Ag2Au (space group No. 71) by WC => density of states within about 0.2 eV of the Fermi energy 0.265 states/eV per atom, mean Fermi velocity ⟨v_F⟩ 11.76 10⁵ m/s
YScAlInN4 (space group Cm) by SevenNet-0 (machine-learned potential) => cell volume per atom 12.0 Å³ per atom
Rh2YAs2 (100) surface (space group No. 129), 6.2-Å-thick slab by r2SCAN+SOC => WF 4.22 eV
hexagonal BiK3 (space group No. 194), sulfur atom occupying a bismuth lattice site (S_Bi), sublattice concentration 1/6 by HSE06 (remark: doubtful) => M_tot per cell 0.993 μ_B